{"formula": "amorphous In-Ga-Zn oxide (In:Ga:Zn = 5:1:3)", "case": "O atom (bonded to 1 Ga and 3 Zn; 2.76 Å from the defect) at an O vacancy (charge 0; the missing O was bonded to 1 In, 1 Ga and 1 Zn; nearest metals Ga at 1.4 Å, Zn at 1.6 Å, In at 2.1 Å, Zn at 3.3 Å and Zn at 3.4 Å)", "xc": "LAK on r2SCAN geometries", "remark": "such values missed their lab check; a learned potential made the glass", "¹⁷O NMR quadrupolar coupling parameter C_Q [MHz]": -3.38}